SrLaIn₄ in No. 216 was studied in DFT-r2SCAN, where its reflectance (450 nm) equals 61 %, its reflectance (550 nm) equals 54 %, its reflectance (633 nm) equals 57 % and its reflectance (650 nm) equals 59 %. Within DFT-r2SCAN, Li₃Ca₂IrO₆ in No. 12 is found to have an effective density of valence states at 300 K of 8.6e+20 per cm³, a distance to the next valence band of its spin of 1.40 eV and a distance to the valence top of the other spin of 0.30 eV.